{"compound": "Ba2GaO4", "space_group": "I4/mmm, no. 139", "method": "HSE06 hybrid DFT", "calculated band gap [eV]": 0.00}